Computed values

crystal & space group & functional & density of states within about 0.2 eV of the Fermi level [states/eV per atom] & Drude plasma energy (mean over directions) [eV] & resistivity times mean free path, ρλ (mean over directions) [10⁻¹⁶ Ω m²] \\
\hline
cubic Laves phase SrPd2 & Fd-3m & DFT (PBEsol) & 0.487 & 3.005 & 22.76 \\